Computed values

[LAK on r2SCAN geometries] amorphous In-Zn oxide (In:Zn = 1:5), Zn atom (bonded to 4 O; 2.88 Å from the defect) at interstitial H (charge -1; as a hydroxyl; nearest metals Zn at 2.4 Å, Zn at 2.5 Å, Zn at 2.7 Å, Zn at 2.8 Å and In at 2.8 Å) (remark: such values missed their lab check; a learned potential made the glass; it may ionize in a larger cell; metals trap two of the electrons, and in HSE06 such forms are almost never as stable as charge +1; includes a lasting rearrangement of the glass): quadrupole coupling C_Q of ⁶⁷Zn = 18.1 MHz
[HSE06 on r2SCAN geometries] a-Ga-Zn-O (cation ratio Ga:Zn = 1:5), Zn atom (bonded to 3 O; to 4 O without the defect; 2.38 Å from the defect) at an O vacancy holding one H (charge +1; as H on metal; the missing O was bonded to 1 Ga and 3 Zn; nearest metals Zn at 1.9 Å, Ga at 2.0 Å, Zn at 2.0 Å, Zn at 2.4 Å and Zn at 3.1 Å) (remark: such values missed their lab check; a learned potential made the glass): quadrupole coupling C_Q of ⁶⁷Zn = 47.2 MHz
[LAK on r2SCAN geometries] amorphous In-Ga-Zn oxide (In:Ga:Zn = 4:1:1), Zn atom (bonded to 4 O; 3.16 Å from the defect) at interstitial H (charge -1; as a hydroxyl; nearest metals In at 2.6 Å, In at 2.7 Å, In at 2.8 Å, Zn at 3.2 Å and In at 3.2 Å) (remark: such values missed their lab check; a learned potential made the glass; it may ionize in a larger cell; metals trap two of the electrons, and in HSE06 such forms are almost never as stable as charge +1): quadrupole coupling C_Q of ⁶⁷Zn = 17.0 MHz
[LAK on r2SCAN geometries] a-Ga-Zn-O (cation ratio Ga:Zn = 1:2), Zn atom (bonded to 5 O; to 4 O without the defect; 3.55 Å from the defect) at an O vacancy (charge +2; the missing O was bonded to 2 Ga and 2 Zn; nearest metals Zn at 2.1 Å, Ga at 2.2 Å, Ga at 2.5 Å, Zn at 2.6 Å and Zn at 3.1 Å) (remark: such values missed their lab check; a learned potential made the glass; includes a lasting rearrangement of the glass): quadrupole coupling C_Q of ⁶⁷Zn = 24.2 MHz
[HSE06 on r2SCAN geometries] amorphous Ga-Zn oxide (Ga:Zn = 1:1), Zn atom (neighbours O at 1.93, 1.93 and 2.06 Å; H at 1.74 Å; nearest metal Zn at 2.76 Å; 1.74 Å from the defect) at interstitial H (charge -1; as H on metal; nearest metals Zn at 1.7 Å, Zn at 1.8 Å, Zn at 2.3 Å, Zn at 2.4 Å and Zn at 2.7 Å) (remark: such values missed their lab check; a learned potential made the glass; usually not the lowest form at this charge; includes a lasting rearrangement of the glass): quadrupole coupling C_Q of ⁶⁷Zn = -26.3 MHz, field-gradient asymmetry η = 0.41
[LAK on r2SCAN geometries] amorphous In-Zn oxide (In:Zn = 1:3), Zn atom (bonded to 4 O; 3.49 Å from the defect) at an O vacancy (charge +2; the missing O was bonded to 1 In and 3 Zn; nearest metals Zn at 2.2 Å, Zn at 2.2 Å, In at 2.6 Å, Zn at 2.6 Å and Zn at 3.5 Å) (remark: such values missed their lab check; a learned potential made the glass; the sign means little, as η is near 1): quadrupole coupling C_Q of ⁶⁷Zn = -22.7 MHz
[LAK on r2SCAN geometries] a-Ga-Zn-O (cation ratio Ga:Zn = 2:1), Zn atom (neighbours O at 1.87, 1.94 and 2.01 Å; H at 1.63 Å; nearest metal Ga at 3.00 Å; 1.63 Å from the defect) at interstitial H (charge -1; as H on metal; nearest metals Zn at 1.6 Å, Zn at 1.7 Å, Zn at 2.8 Å, Ga at 3.0 Å and Zn at 3.1 Å) (remark: such values missed their lab check; a learned potential made the glass; usually not the lowest form at this charge): quadrupole coupling C_Q of ⁶⁷Zn = -14.2 MHz, field-gradient asymmetry η = 0.79
[HSE06 on r2SCAN geometries] a-In-Zn-O (cation ratio In:Zn = 1:2), Zn atom (bonded to 4 O; 3.62 Å from the defect) (the higher in coupling of 2 such) at interstitial H (charge -1; as H on metal; nearest metals Zn at 1.7 Å, Zn at 1.7 Å, Zn at 2.6 Å, Zn at 2.7 Å and Zn at 2.9 Å) (remark: such values missed their lab check; a learned potential made the glass; usually not the lowest form at this charge; includes a lasting rearrangement of the glass): quadrupole coupling C_Q of ⁶⁷Zn = 11.2 MHz